Simulation summary

Crystal & Space group & Theory & Remark & net spin moment [Bohr magnetons per atom] \\
\hline
monoclinic NbSiBr$_{8}$ & C2/m & r2SCAN+rVV10 & - & 0.00 \\
orthorhombic CoSiSb & Pmn2$_{1}$ & r²SCAN & the magnetic order is undecided & 0.12 \\
tetragonal Bi$_{2}$ZnO$_{6}$ & P4$_{2}$/mnm & r2SCAN+rVV10 & - & 0.00 \\
Cs5NaAs2 & R-3m & r2SCAN+rVV10 & - & 0.00 \\
Li2HgSc2Te5 (lithium mercury scandium telluride) & R3m & r2SCAN+rVV10 & - & 0.00 \\
orthorhombic CsBr$_{2}$F & Amm2 & r2SCAN+rVV10 & - & 0.00 \\
orthorhombic Na$_{4}$Mn$_{3}$As$_{2}$Se$_{2}$ & Cmm2 & r²SCAN & the magnetic order is undecided & 0.45 \\
RbMgMnSb2 & Cmme & r²SCAN & - & 0.80 \\
orthorhombic Li$_{2}$FeO$_{3}$ & Fddd & HSE06 & - & 0.00 \\
ZrSe2 & Pnnm & GGA-PBE & - & 0.00 \\
tetragonal GdBi$_{2}$O$_{4}$I & P4/mmm & r2SCAN+rVV10 & - & 0.00 \\
rhombohedral LiSr$_{2}$NiO$_{6}$ & R$\bar{3}$m & r2SCAN+U & the magnetic order is undecided & 0.30 \\
RhSbSe & P213 & r2SCAN+D4 & - & 0.00 \\
rhombohedral PtRh$_{2}$O$_{4}$ & R$\bar{3}$m & r²SCAN & the magnetic order is undecided & 0.00 \\
orthorhombic Pd$_{2}$GaSn & Pmn2$_{1}$ & r²SCAN & - & 0.00 \\
Rb2LiAlF6 & Fm-3m & GGA-PBEsol & - & 0.00 \\
orthorhombic Mn$_{2}$P$_{3}$ & Pcca & r²SCAN & the magnetic order is undecided & 0.00 \\
monoclinic manganese(IV) oxide & C2/m & r2SCAN+U & the magnetic order is undecided & 0.75 \\
YAcO2Cl2 & Pmc2_1 & r²SCAN & - & 0.00 \\
ZnTiN2 & I-42d & r²SCAN & - & 0.00 \\
Mg2MnH7 & Imm2 & r²SCAN & - & 0.00 \\
tetragonal LaGa$_{2}$Ge$_{2}$ & I4/mmm & GGA-PBE & - & 0.00 \\
Au4Br3Cl & Cmm2 & r2SCAN+D4 & - & 0.00 \\
hexagonal SrAu$_{2}$ & P6/mmm & GGA-PBE & - & 0.00 \\